Simulation summary

| crystal | space group | case | method | remark | p contribution to the site's PAW-sphere spin magnetisation [electrons] |
|---|---|---|---|---|---|
| monoclinic HfO2 | - | Li–Y complex (Li_i–Y_Hf), charge +1, spin 1/2, about C1 symmetry, nucleus: O with 3 Hf at 2.04 to 2.18 Å, 2.65 Å from the atom with the most spin | HSE06 hybrid DFT | a lower, rearranged state exists | 0.083 |
| ordered Hf0.5Zr0.5O2 | Pc, No. 7 | Fe-on-Hf substitution, polar orthorhombic phase, Hf and Zr in alternate (001) planes, charge +1, spin 5/2, about C1 symmetry, nucleus: O with 1 Fe at 2.07 Å, 1 Hf at 2.09 Å and 2 Zr at 2.11 to 2.25 Å, 2.07 Å from the atom with the most spin | HSE06 hybrid DFT | a lower, rearranged state exists | 0.109 |
| wurtzite GaN | P6_3mc, No. 186 | Mg–B complex (Mg_Ga–B_Ga), charge 0, spin 1/2, about C1 symmetry, nucleus: N with 4 Ga at 1.94 to 1.96 Å, 2.97 Å from the atom with the most spin | HSE06 hybrid DFT | - | 0.032 |
| wurtzite AlN | P63mc | Ta on Al's site, charge +1, spin 1/2, about Cs symmetry, nucleus: N with 3 Al at 1.91 Å and 1 Ta at 2.08 Å, 2.08 Å from the atom with the most spin | HSE06 hybrid DFT | - | 0.010 |
| θ-Al2O3 | C2/m | Ga on Al's site next to Mg on Al's site, charge 0, spin 1/2, on the Al site with 4 O at a mean 1.77 Å and the Al site with 6 O at a mean 1.93 Å, about C1 symmetry, nucleus: O with 2 Al at 1.82 to 1.97 Å and 1 Mg at 2.13 Å, with the most spin | HSE06 hybrid DFT | HSE06, which gave the structure, may spread the hole too far | 0.642 |
| beta-Ga2O3 | C2/m, No. 12 | Sn–Fe complex (Sn_Ga–Fe_Ga), charge +1, spin 5/2, on the Ga site with 6 O at a mean 2.00 Å and the Ga site with 6 O at a mean 2.00 Å, about C1 symmetry, nucleus: O with 2 Ga at 1.84 to 1.95 Å and 1 Fe at 1.93 Å, 1.93 Å from the atom with the most spin | HSE06 hybrid DFT | - | 0.122 |
| zincblende GaAs | - | S–N complex (S_As–N_As), charge 0, spin 1/2, about Cs symmetry, nucleus: N with 4 Ga at 2.04 to 2.08 Å, part of the defect, 2.08 Å from the atom with the most spin | HSE06 hybrid DFT | this charge is never the stable one; probably depends on the cell's size | 0.032 |
| anatase TiO2 | - | Sc-on-Ti substitution, charge 0, spin 1/2, about C2v symmetry, nucleus: O with 3 Ti at 1.92 to 2.00 Å, 2.69 Å from the atom with the most spin, mean of 4 alike | HSE06 hybrid DFT | a lower, rearranged state exists | 0.034 |
| rutile SnO2 | - | Ni-on-Sn substitution, charge +1, spin 1/2, about C2v symmetry, nucleus: O with 1 Ni at 1.93 Å and 2 Sn at 2.30 Å, with the most spin | HSE06 hybrid DFT | - | 0.734 |
| beta-Si3N4 | - | Bi-on-Si substitution, charge -2, spin 1/2, about Cs symmetry, nucleus: N with 2 Si at 1.66 to 1.67 Å and 1 Bi at 2.39 Å, 2.39 Å from the atom with the most spin, mean of 2 alike | HSE06 hybrid DFT | - | 0.054 |
| α-quartz SiO2 | P3_221, No. 154 | N–Hf complex (N_O–Hf_Si), charge +1, spin 1, about C1 symmetry, nucleus: N with 1 Si at 1.81 Å and 1 Hf at 2.33 Å, part of the defect and with the most spin | HSE06 hybrid DFT | - | 1.180 |
| baddeleyite (ZrO2) | - | Si–Ga complex (Si_Zr–Ga_Zr), charge 0, spin 1/2, about C1 symmetry, nucleus: O with 4 Zr at 2.15 to 2.36 Å, 2.51 Å from the atom with the most spin | HSE06 hybrid DFT | a lower, rearranged state exists | 0.031 |
| rocksalt MgO | - | Pt-on-Mg substitution, charge +1, spin 1/2, about D4h symmetry, nucleus: O with 5 Mg at 2.02 to 2.11 Å and 1 Pt at 2.26 Å, 2.26 Å from the atom with the most spin, mean of 2 alike | HSE06 hybrid DFT | - | 0.135 |
| bixbyite Y2O3 | - | Hf–Ca complex (Hf_Y–Ca_Y), charge +1, spin 1/2, on the Y site with 6 O at a mean 2.28 Å and the Y site with 6 O at a mean 2.28 Å, about C1 symmetry, nucleus: O with 3 Y at 2.30 to 2.53 Å and 1 Ca at 2.51 Å, with the most spin | HSE06 hybrid DFT | - | 0.632 |